DFT results

At the DD-PBE0 on HSE06 geometries level, a N atom occupying an O lattice site adjacent to a C atom occupying an O lattice site in alpha-aluminium oxide (space group #167) (charge +2, spin 1/2, about C1 symmetry, nucleus: Al with 5 O at 1.84 to 1.99 Å and 1 C at 2.15 Å, 2.15 Å from the atom with the most spin) (remark: the isotropic part lacks core polarization) shows an isotropic ²⁷Al hyperfine coupling a of 31.1 MHz and an axial ²⁷Al hyperfine coupling b (A∥ = a + 2b) of 6.59 MHz.

According to r²SCAN on HSE06 geometries, interstitial N in wurtzite AlN (space group P63mc) (charge +2, spin 1/2, about C1 symmetry, nucleus: Al with 4 N at 1.86 to 1.90 Å, 4.46 Å from the atom with the most spin) (remark: the isotropic part lacks core polarization) has an isotropic ²⁷Al hyperfine coupling a of 6.56 MHz and an axial ²⁷Al hyperfine coupling b (A∥ = a + 2b) of 0.99 MHz.